DFT results

rhombohedral Sc₄IrCoNi₂ in #166, (11-20) face, film 8.9 angstroms in thickness by DFT (PBEsol) => surface formation energy 1.64 J m-2
orthorhombic HfTiNi₂Si₂ in #31, (100) face, film 3.7 angstroms in thickness by DFT (PBEsol) => surface formation energy 2.49 J m-2
tetragonal ZrTaAg in #129, (100) face, film 8.5 angstroms in thickness by r2SCAN meta-GGA => surface formation energy 1.96 J m-2
orthorhombic YTaN₂O in #26, (110) face, film 6.3 angstroms in thickness by HSE06 hybrid DFT => surface formation energy 1.34 J m-2
rhombohedral La₂SbSe in #166, (11-20) face, film 11.1 angstroms in thickness by vdW-DF-cx (remark: doubtful: it includes the strain energy of another functional's geometry) => surface formation energy 1.12 J m-2
tetragonal TiNb₂Ga₄ in #139, (101) face, film 12.6 angstroms in thickness by r2SCAN meta-GGA => surface formation energy 1.64 J m-2
LaPd5Al2 in I4/mmm, (100) surface, 10.4 Å film by HSE06 hybrid DFT (remark: doubtful: it includes the strain energy of another functional's geometry) => surface formation energy 1.40 J m-2
orthorhombic Ti₅WGe₂Si₂ in #65, (010) face, film 6.5 angstroms in thickness by optB88-vdW (remark: doubtful: it includes the strain energy of another functional's geometry) => surface formation energy 1.39 J m-2